## MgCu2 (space group Fd-3m)
vdW-DF-cx results
isotropic shear modulus: 40.2 GPa
isotropic Young's modulus: 106 GPa
isotropic Poisson's ratio: 0.319
elastic constant C11: 139 GPa
elastic constant C12: 76.9 GPa
elastic constant C13: 76.9 GPa
experimental value: shear modulus = 36 GPa (Voigt average from measured stiffnesses), C11 = 123 GPa, C12 = 71.7 GPa

## AuAlTe2 (space group Ibam)
r2SCAN+rVV10 results
field gradient Vzz (Au): -40.9 ×10²¹ V/m²
field gradient's asymmetry (Au): 0.10
quadrupole coupling size (Au): 541 MHz
highest NQR line (Au): 271 MHz

## Y2IrAgAl4 (space group Amm2)
r²SCAN results
field gradient Vzz (Ir): 11.6 ×10²¹ V/m²
field gradient's asymmetry (Ir): 0.15
quadrupole coupling size (Ir): 229 MHz
highest NQR line (Ir): 115 MHz

## MgIrGe (space group Pnma), 193Ir Mössbauer spectrum
r²SCAN results
quadrupole splitting (Ir): 1.28 mm/s
field gradient Vzz (Ir): 7.74 ×10²¹ V/m²
field gradient's asymmetry (Ir): 0.66

## AgMgPdF6 (space group C2/c)
r²SCAN results
electron density of states mass: 5.4 m_e
effective density of conduction states at 300 K: 3.2e+20 per cm³
distance to the conduction bottom of the other spin: 0.60 eV
hole mass: 2.9 m_e
hole density of states mass: 2.1 m_e

## Fe2WAl (space group P4/mmm)
r2SCAN + spin-orbit coupling results
magnetic anisotropy constant: -3.88 MJ/m³
magnetic anisotropy energy: -0.64 meV per magnetic atom

## Sc3Au2Hg3 (space group P-62m)
r²SCAN results
field gradient Vzz (Au): 10.4 ×10²¹ V/m²
field gradient's asymmetry (Au): 0.00

## I41md NbP(001) on I-42m Cu2WS4(001)
r2SCAN+rVV10 results
remark: this method failed a lab check: work of separation
work of separation: 0.41 J/m²

## BaSr2Au (space group R-3m), 197Au Mössbauer spectrum
r²SCAN results
quadrupole splitting (Au): 0.26 mm/s
field gradient Vzz (Au): 2.43 ×10²¹ V/m²
field gradient's asymmetry (Au): 0.00

## titanium cobalt antimonide (100)/platinum diarsenide (100)
r2SCAN+rVV10 with HSE06 band edges results
valence offset (film less substrate): -0.45 eV
conduction offset (film less substrate): 0.31 eV

## K8PuO6 (space group R-3)
r2SCAN+rVV10 results
spin polarisation at Fermi level: 96 %

## HgGaSbTe (space group R3m)
r2SCAN+rVV10 results
rms displacement at 298 K (Te, c): 0.119 Å
rms displacement at 298 K (Te, perpendicular to c): 0.157 Å

## Ge0.5Ir0.5O2 (space group P4_2/mnm), statistically disordered mixed crystal
r²SCAN results
energy of formation: -1.34 eV/atom

## Y2Pt6GaB (space group R-3m)
r²SCAN results
field gradient Vzz (Pt): -21.4 ×10²¹ V/m²
field gradient's asymmetry (Pt): 0.19

## NiPd2 (space group Pnma)
r²SCAN results
mean Bader charge (Ni): 0.38 e
mean Bader charge (Pd): -0.19 e

## BaYAuSi3 (space group Fmmm)
r²SCAN results
field gradient's asymmetry (Y): 0.48

## PdAgAuAl (space group P4mm), 197Au Mössbauer spectrum
r²SCAN results
quadrupole splitting (Au): 0.00 mm/s
field gradient Vzz (Au): -0.031 ×10²¹ V/m²
field gradient's asymmetry (Au): 0.00

## NbNi4Pt (space group F-43m)
r²SCAN results
Curie temperature: 61 K
magnon bandwidth: 350 meV

## Sc3MgRu2 (space group P4/mmm), neutral Sc vacancy, site 2g at 0 0 0.29, Sc-rich
r²SCAN results
unrelaxed formation energy: 3.60 eV

## CaLaPt2Si2 (space group P-3m1)
r²SCAN results
field gradient Vzz (Pt): 23.5 ×10²¹ V/m²
field gradient's asymmetry (Pt): 0.00

## CoNi2Cu (space group R-3m)
r2SCAN + spin-orbit coupling results
orbital moments (spins along a, Co): 0.078 μB

## Sr2Ca6Pt (space group Fm-3m)
r²SCAN results
field gradient Vzz (Sr): 0.00 ×10²¹ V/m²
field gradient Vzz (Ca): -2.22 ×10²¹ V/m²
field gradient's asymmetry (Ca): 0.00
quadrupole coupling size (Ca): 2.19 MHz
highest NQR line (Ca): 0.470 MHz
field gradient Vzz (Pt): 0.00 ×10²¹ V/m²

## TlCuOsCl6 (space group C2)
r2SCAN+rVV10 shifted to the HSE06 gap results
direct absorption at 589 nm: 3.2 per μm

## Tl2Hg2NiCl8 (space group C2/m)
HSE results
sizes of the largest moments within atomic spheres (Ni): 1.69 μB

## TlAlGeS3 (space group P21/m), Mn on Ge's site
DD-RSH-CAM results
transition level above valence band (0/-2): 1.02 eV
transition level below conduction band (0/-2): 0.19 eV

## LaAuZn2Ge (space group I4mm), 197Au Mössbauer spectrum
r²SCAN results
quadrupole splitting (Au): -0.85 mm/s
field gradient Vzz (Au): -7.98 ×10²¹ V/m²
field gradient's asymmetry (Au): 0.00

## Tl2AgU2S6 (space group C2/m)
r2SCAN+rVV10 results
states at the Fermi level per eV per atom of its element (Tl 6s): 0.002
states at the Fermi level per eV per atom of its element (Tl 6p): 0.007
states at the Fermi level per eV per atom of its element (Ag 4d): 0.006
states at the Fermi level per eV per atom of its element (U 6d): 0.048
states at the Fermi level per eV per atom of its element (U 5f): 0.55
states at the Fermi level per eV per atom of its element (S 3p): 0.016

## ScMg2Au (space group P4mm)
r²SCAN results
quadrupole coupling size (Au): 123 MHz
highest NQR line (Au): 61.4 MHz

## Ba8RhAu2In (space group P2/m), 197Au Mössbauer spectrum
r²SCAN results
quadrupole splitting (Au): -0.55 mm/s
field gradient Vzz (Au): -5.17 ×10²¹ V/m²
field gradient's asymmetry (Au): 0.05

## magnesium sulfide (100)/Ba2BiSbO6(01-12) junction
r2SCAN+rVV10 results
work of separation: 0.94 J/m²
interface dipole: 0.59 eV

## TiFe3Rh4 (space group P4/mmm)
r2SCAN + spin-orbit coupling results
orbital moments (spins along c, Ti): -0.013 μB
orbital moments (spins along c, Rh): 0.051 μB
orbital moments (spins along a, Ti): -0.010 μB
orbital moments (spins along a, Rh): 0.053 μB

## Mg2Rh2IrZn5 (space group P4/mbm), 193Ir Mössbauer spectrum
r²SCAN results
quadrupole splitting (Ir): 0.62 mm/s
field gradient Vzz (Ir): 4.02 ×10²¹ V/m²
field gradient's asymmetry (Ir): 0.00